Simulation summary

With PBEsol on HSE06 geometries, we obtain for a Sc(Si) center in 3C-SiC [F-43m] (3C polytype, charge 0, spin 1/2, about C3v symmetry, nucleus: Sc with 4 C at 2.10 to 2.17 Å, part of the defect, 2.17 Å from the atom with the most spin) (remark: transition-metal guests' couplings missed their lab check) a Fermi contact hyperfine coupling of ⁴⁵Sc of -12.1 MHz and an axial ⁴⁵Sc HFC parameter b (A_∥ = A_iso + 2b) of 24.6 MHz.
Calculations on the C(O)–Sc(Hf) complex in ferroelectric orthorhombic HfO2 (charge 0, spin 1/2, on the O site with 3 Hf at a mean 2.10 Å, about C1 symmetry, nucleus: Sc with 6 O at 2.05 to 2.31 Å and 1 C at 2.21 Å, part of the defect, 2.21 Å from the atom with the most spin) with DD-PBE0 on HSE06 geometries (remark: transition-metal guests' couplings missed their lab check; this charge is never the stable one; the electron may be partly the host's own) yield a Fermi contact hyperfine coupling of ⁴⁵Sc of 0.43 MHz and an axial ⁴⁵Sc HFC parameter b (A_∥ = A_iso + 2b) of 4.44 MHz.